{"formula": "neutral C atom interacting with a neutral Ta atom in vacuum", "case": "lowest electronic state found, relative to the separate atoms", "xc": "scalar-relativistic Hartree-Fock", "remark": "not checked against measurements; lacks spin-orbit coupling, which matters here", "interaction energy at a separation of 1.4 Å [eV]": 2.161, "interaction energy at a separation of 1.5 Å [eV]": 0.045}
{"formula": "neutral Mn atom interacting with a neutral Sn atom in vacuum", "case": "lowest electronic state found, relative to the separate atoms", "xc": "scalar-relativistic r2SCAN", "remark": "not checked against measurements", "interaction energy at a separation of 2.2 Å [eV]": -1.245, "interaction energy at a separation of 2.4 Å [eV]": -1.859}
{"formula": "an isolated pair of neutral Ne and Ge atoms", "case": "lowest electronic state found, relative to the separate atoms", "xc": "scalar-relativistic ωB97M-V", "remark": "not checked against measurements", "interaction energy at a separation of 1 Å [eV]": 49.56, "interaction energy at a separation of 1.1 Å [eV]": 30.21, "interaction energy at a separation of 1.2 Å [eV]": 18.79, "interaction energy at a separation of 1.3 Å [eV]": 11.94, "interaction energy at a separation of 1.4 Å [eV]": 7.751, "interaction energy at a separation of 1.5 Å [eV]": 5.121}
{"formula": "an isolated pair of neutral H and Ir atoms", "case": "lowest electronic state found, relative to the separate atoms", "xc": "scalar-relativistic r2SCAN", "remark": "not checked against measurements; lacks spin-orbit coupling, which matters here", "interaction energy at a separation of 1 Å [eV]": 4.861, "interaction energy at a separation of 1.1 Å [eV]": 1.034, "interaction energy at a separation of 1.2 Å [eV]": -1.240, "interaction energy at a separation of 1.3 Å [eV]": -2.527}